- Si(001)-2×1 with all other surface sites capped by H, band of the twist of SiH2 bonded to Cl and Ge (one mode per cell) at the reacting site after the step SiH2Cl2(g) → SiH2Cl* + Cl* (at the two atoms of one dimer (bare Si and bare Ge)), 2.4 nm² per periodic cell: GGA-PBEsol (remark: not checked against measurements; the product may have lower forms; rough, from few k-points) per-cell infrared absorption intensity summed over x and y in the surface plane 12 km/mol
- ZnO, interstitial Li atom, N$_{defect}$ = 1e20 cm^-3, charge state +1, free-carrier scattering omitted: PBEsol (partly with r2SCAN force constants) + T-matrix and Boltzmann transport (remark: the same calculation in r2SCAN missed its lab check on dopants that give free carriers; the defect's scattering is probably a little low; the longest shear waves are probably too slow) average phonon-defect relaxation rate 1/τ at 0.5 THz, force-constant change only 0.013 ns⁻¹, average phonon-defect relaxation rate 1/τ at 1 THz, force-constant change only 0.23 ns⁻¹
- gas-phase dissociative ionization e⁻ + SbCl2(NMe2) → SbCl2 + NMe2⁺ + 2 e⁻: CCSD(T)//ωB97X-D3(BJ) (remark: not checked against measurements; a ground state's spin is unsure; the ion is taken intact, though it has a lower isomer) thermochemical onset at 0 K 11.42 eV
- amorphous phase of InGaZnO$_{4}$ (3 K/ps quench), O atom (neighbours Ga at 1.84 Å (which has 4 O), Ga at 1.85 Å (4 O), In at 2.15 Å (6 O)), defect-free, melt-quenched sample 2, broadened by 1 eV, energy scale aligned to the experimental peak of ZnO: r2SCAN with half a core hole (remark: such values missed their lab check; a learned potential made the glass) E$_{onset}$ (O K-edge, σ = 0.25 Mb) 532.44 eV, O K-edge XAS intensity-weighted average energy (IWAE, 528–548 eV) 539.28 eV, position of the 1st of 3 absorption peaks at the O K edge 536.8 eV, position of the 2nd of 3 oxygen K-edge absorption peaks 539.2 eV, energy position of peak 3 of 3 in the O K-edge absorption spectrum 546.8 eV
- amorphous SiO$_{2}$ surface with OH at an areal density of 4.1 nm⁻², C atom (in a molecule with no bond to the surface; bonded to 2 H and 2 C; one of 2 alike) of intact adsorbed BuNH2, surface concentration Γ = 0.69 nm⁻²: HSE06 ΔSCF on r2SCAN+rVV10 geometries (remark: its lab check passed, but had no case like this; one small patch, and a learned potential made the glass; the surface is metastable, as it has a lower form) carbon 1s ionisation energy referred to the adsorbate-free surface's vacuum level after calibration against a single measured line 289.89 eV
- initially clean anatase TiO$_{2}$(101) after substitution of 7.8 O atoms per nm², each by 2 Cl, 1.16 nm² slab cell: r2SCAN+rVV10 (remark: a rebuilt layer, which a real surface needn't reach) Bader charge state (average net charge) of newly added Cl attached to 1 Ti -0.47 e, d(Cl-Ti), mean for added Cl bonded to 1 Ti 2.190 Å
- polar dissociation of an isolated InH$_{2}$(PH$_{3}$) molecule to InH$_{2}$⁻ and PH$_{3}$⁺ by electron impact: B2GP-PLYP-D3(BJ)//ωB97X-D3(BJ) (remark: not checked against measurements) thermochemical onset at 0 K 8.74 eV
- amorphous Si$_{3}$N$_{4}$ with surface densities of 4.3 NH$_{2}$ and 4.3 NH per nm², (cyclopentadienyl)tris(dimethylamido)hafnium adsorbed on a full inhibitor layer of acetylacetone (enol) (bound by Hacac + NH2* → C5H7O2* + NH3; 3.4 per nm²), in-plane cell area 1.16 nm²: transition-state theory on optB88-vdW//r2SCAN+rVV10 (remark: not checked against measurements; one patch of a glass that a learned potential made; the slab has a lower form; with estimated vibrations) log10 of the molecular desorption rate constant in s⁻¹ at 150 °C 11.1